Computed values

compound  system  theory  remark  reaction energy of ligand uptake [eV]
GaF$_3$ (01-12) facet at its site of sixfold coordination  reaction Ga* + F* + HBr(g) → GaBr* + HF(g) at a top Ga atom (originally bonded to 6 F), lateral cell area of 2.01 nm²  r2SCAN+rVV10  not checked against measurements  -0.32
ScF$_3$ (100) facet at its site of sixfold coordination  reaction Sc(Me2amd)2* + F* + H(Me2amd)(g) → Sc(Me2amd)3* + HF(g) (Me2amd = N,N'-dimethylacetamidinate) at a top Sc atom (originally bonded to 6 F), lateral cell area of 1.62 nm²  ωB97M-V//r2SCAN+rVV10  not checked against measurements; a state may be metastable  1.50
β-ZrF$_4$(100) carrying one extra ZrF$_4$ formula unit  reaction Zr(OiPr)2* + F* + iPrOH(g) → Zr(OiPr)3* + HF(g) at the added Zr atom (originally bonded to 6 F), lateral cell area of 1.54 nm²  ωB97M-V//r2SCAN+rVV10  not checked against measurements; a state may be metastable  0.39
sixfold-coordinated site on the α-AlF$_3$ (01-12) surface  reaction Al(OiPr)* + F* + iPrOH(g) → Al(OiPr)2* + HF(g) at a top Al atom (originally bonded to 6 F), lateral cell area of 1.92 nm²  ωB97M-V//r2SCAN+rVV10  not checked against measurements; a state may be metastable  0.44
HfF$_4$ (100) with one HfF$_4$ unit added  reaction Hf(CO)* + CO(g) → Hf(CO)2* at the added Hf atom (originally bonded to 6 F), lateral cell area of 1.52 nm²  r2SCAN+rVV10  not checked against measurements  -0.50
fluorinated rutile SnO2(110), with 9.3 F per nm²  reaction Sn* + NH3(g) → Sn(NH3)* at a top Sn atom (originally bonded to 5 O and 1 F), 1.29 nm² cell  ωB97M-V//r2SCAN+rVV10  not checked against measurements; a state may be metastable; sensitive to the slab's thickness  -1.03
fluorinated m-ZrO$_2$(-111), F areal density 18.0 × 10¹⁴ cm⁻²  reaction Zr* + pyridine(g) → Zr(py)* (py = pyridine) at a top Zr atom (originally bonded to 6 F; already out on the surface, 6.4 Å from its lattice site), rebuilt surface geometry, in-plane cell area 1.33 nm²  HSE06-D3(BJ)//r2SCAN+rVV10  not checked against measurements; includes a rearrangement of the surface; the surface has many rebuilt forms, and lower ones may exist; the surface is metastable, as it has a lower form  -1.80
bare β-Ga2O3(010)  reaction Ga* + Hdmae(g) → Ga(dmae)* + H* (on O) (dmae = 2-dimethylaminoethoxide) at a top Ga atom (originally bonded to 3 O), 1.37 nm² cell  r2SCAN+rVV10  not checked against measurements; the surface is metastable, as it has a lower form  -4.24
CoCl$_2$ (10-14) with one CoCl$_2$ unit added  reaction Co* + DME(g) → Co(DME)* (DME = 1,2-dimethoxyethane) at the added Co atom (originally bonded to 4 Cl), lateral cell area of 1.49 nm²  r2SCAN+rVV10  not checked against measurements  -1.88
MnCl$_2$ surface with (10-14) orientation  reaction Mn(CNCH3)* + CNCH3(g) → Mn(CNCH3)2* at a top Mn atom (originally bonded to 5 Cl), lateral cell area of 1.58 nm²  RPBE//r2SCAN+rVV10  not checked against measurements; a state may be metastable  0.02
CuCl$_2$ surface with (001) orientation  reaction Cu(OH)* + Cl* + H2O(g) → Cu(OH)2* + HCl(g) at a top Cu atom (originally bonded to 4 Cl), lateral cell area of 1.67 nm²  HSE06-D3(BJ)//r2SCAN+rVV10  not checked against measurements; a lower magnetic state may exist  0.56
fluorinated (0001)-oriented alpha-phase Al$_2$O$_3$, fluorine areal density 10.2×10¹⁴ cm⁻²  reaction Al* + F* + HBr(g) → AlBr* + HF(g) at a top Al atom (originally bonded to 3 F and 3 O), rebuilt surface geometry, in-plane cell area 1.37 nm²  RPBE//r2SCAN+rVV10  not checked against measurements; the surface has many rebuilt forms, and lower ones may exist  0.04
LaF$_3$ surface with (0001) orientation  reaction La(acnac)* + F* + Hacnac(g) → La(acnac)2* + HF(g) (acnac = 4-iminopent-2-en-2-olate) at a top La atom (originally bonded to 9 F), lateral cell area of 1.33 nm²  RPBE//r2SCAN+rVV10  not checked against measurements; a state may be metastable  1.51
bare NiO(100)  reaction NiCl2(CO)* + CO(g) → NiCl2(CO)2* at a top Ni atom (originally bonded to 5 O), 1.38 nm² cell  HSE06-D3(BJ)//r2SCAN+rVV10  not checked against measurements; a state may be metastable; another spin state is close in energy; electrons also move or pair  0.05
HfF$_4$ surface with (-111) orientation  reaction Hf* + F* + HCl(g) → HfCl* + HF(g) at a top Hf atom (originally bonded to 6 F), lateral cell area of 1.78 nm²  ωB97M-V//r2SCAN+rVV10  not checked against measurements  0.21
SrF$_2$ surface with (111) orientation  reaction Sr(CF3COO)* + F* + CF3COOH(g) → Sr(CF3COO)2* + HF(g) at a top Sr atom (originally bonded to 7 F), lateral cell area of 1.29 nm²  RPBE//r2SCAN+rVV10  not checked against measurements  0.45
NiF$_2$ surface with (110) orientation  reaction Ni(PMe3)* + PMe3(g) → Ni(PMe3)2* at a top Ni atom (originally bonded to 5 F), lateral cell area of 1.20 nm²  ωB97M-V//r2SCAN+rVV10  not checked against measurements  0.51
CdF$_2$ surface with (111) orientation  reaction Cd(NMe2)* + F* + Ga(NMe2)3(g) → Cd(NMe2)2* + GaF(NMe2)2(g) at a top Cd atom (originally bonded to 7 F), lateral cell area of 1.50 nm²  HSE06-D3(BJ)//r2SCAN+rVV10  not checked against measurements; a state may be metastable  0.35
F-covered bixbyite Y$_2$O$_3$(111) with 3.1 F atoms per nm²  reaction Y* + F* + SiI4(g) → YI* + SiFI3(g) at a top Y atom (originally bonded to 3 O and 3 F), lateral cell area of 1.94 nm²  RPBE//r2SCAN+rVV10  not checked against measurements; a state may be metastable  -0.12
clean In$_2$O$_3$(111) surface of the bixbyite phase  reaction In* + CH3OH(g) → In(OCH3)* + H* (on O) at a top In atom (originally bonded to 5 O), lateral cell area of 1.78 nm²  rev-vdW-DF2//r2SCAN+rVV10  not checked against measurements; a state may be metastable  -1.37
LaCl$_3$ surface with (10-10) orientation  reaction La(dmae)2* + Cl* + Hdmae(g) → La(dmae)3* + HCl(g) (dmae = 2-dimethylaminoethoxide) at a top La atom (originally bonded to 8 Cl), lateral cell area of 1.96 nm²  ωB97M-V//r2SCAN+rVV10  not checked against measurements  0.38
GaN(0001), with three Cl for every four top Ga atoms  reaction Ga(OCH3)* + Cl* + CH3OH(g) → Ga(OCH3)2* + HCl(g) at a top Ga atom (originally bonded to 3 N and 2 Cl), 1.05 nm² cell  r2SCAN+rVV10  not checked against measurements; a state may be metastable; the polar slab has an unscreened field  0.19
InF$_3$ surface with (01-12) orientation  reaction In* + F* + H2O(g) → In(OH)* + HF(g) at a top In atom (originally bonded to 6 F), lateral cell area of 1.17 nm²  RPBE//r2SCAN+rVV10  not checked against measurements  0.30
SnF4(001)  reaction Sn* + N2H4(g) → Sn(N2H4)* at a top Sn atom (originally bonded to 6 F), 1.65 nm² cell  r2SCAN+rVV10  not checked against measurements  -1.76